SnU (space group P4/mmm, no. 123) was studied in DFT-PBEsol, where its K$_0$ equals 72 GPa.
ScRhSi (space group Pnma) was studied in DFT-r2SCAN, where its volume equals 15.9 Å³ per atom.